G0W0+BSE predicts that ScYO3 [R-3] (in the ScInO3 lattice) has a lowest direct exciton binding energy of 0.862 eV, an E_opt (first bright exciton) of 5.985 eV and an index of refraction at 589 nm (excitons included) of 2.027. DFT (r2SCAN) gives GeSi7 [P-43m] (ε_[111] = +1.2%, uniaxial) an E_strained − E_unstrained of 1.691 meV/atom and a uniaxial normal stress (compression negative) of 2.238 GPa. DFT (r2SCAN) predicts that In2Ga4PAs5 [P3m1] has a computed minimum direct band gap of 0.410 eV. DFT-PBEsol predicts that Au2CdSiSe4 [I-42m] has a ΔHf of -0.19 eV per atom. r²SCAN+D3(BJ) gives TiPt2S2Se4 [Cm] a ΔHf of -0.76 eV per atom. r²SCAN+SOC predicts that Mg2ScAg [F-43m] has a mean density of states in a window of roughly ±0.2 eV centred on EF of 0.547 states/eV per atom and a ⟨vF⟩ of 4.315 10⁵ m/s. DFT (r2SCAN) gives Nb2C [P42/mnm] a volume per atom of 14.3 Å3/atom. v2-sregTM gives MnZnCo2Se4 [P-42m] a net magnetic moment μ of 1.28 μB per atom. Experimentally, SnS (orthorhombic, Pnma) has a band gap of 1.08 eV (single crystal, 300 K, indirect, optical absorption). rVV10 predicts that SnS [P21/m] has a computed band gap of 0.54 eV. PBEsol+DMFT gives Ru2Ni3 [C2/m] a largest local d moment surviving at long times in the paramagnet of 0.298 μ_B, a maximum instantaneous local moment of a d shell of 1.581 μ_B and a quasiparticle mass enhancement factor m*/mb of 1.764. r²SCAN+SOC gives NbPt [Pmma] a ΔHf of -0.68 eV per atom. r²SCAN+SOC gives Mg2InN [R-3m] a mean density of states in a window of roughly ±0.2 eV centred on EF of 0.242 states/eV per atom and a ⟨vF⟩ of 5.637 10⁵ m/s. DFT-PBEsol predicts that AlVO4 [C2/m] has a volume per atom of 11.0 Å3/atom. hybrid DFT (HSE06) predicts that AuCd-type MoPt (ε_[001] = +1%, uniaxial) has a volume per atom of 15.0 Å3/atom. PET-MAD-S 1.6 (machine-learned potential) predicts that CdZnS2 [P63mc] has an average lattice thermal conductivity at 300 K of 8.449 W/(m K), a lattice thermal conductivity perpendicular to the c axis at 300 K of 8.626 W/(m K), a lattice thermal conductivity in the c direction at 300 K of 8.097 W/(m K) and a directionally averaged lattice thermal conductivity at 300 K without isotope scattering of 8.806 W/(m K). AM05 gives Cs2Pb2I3Cl2Br [Amm2] a hole effective mass (harmonic mean over directions) of 0.206 m_0.